formula & space group & case & method & remark & l = 1 component of the spin population in the atom's PAW sphere [electrons] \\
\hline
monoclinic HfO2 & P21/c & Ni on Hf's site, charge -1, spin 1/2, about C1 symmetry, nucleus: O with 3 Hf at 2.13 to 2.30 Å and 1 Ni at 2.22 Å, 2.22 Å from the atom with the most spin & HSE & the ground state is unsure & -0.010 \\
low quartz (SiO$_2$) & - & complex of a carbon-on-silicon substitution and a vacant silicon site (C$_{\mathrm{Si}}$–Va$_{\mathrm{Si}}$), charge -3, spin 1/2, about C1 symmetry, nucleus: O with 1 Si at 1.58 Å, 2.26 Å from the atom with the most spin & HSE & HSE06, which gave the structure, may spread the hole too far & 0.290 \\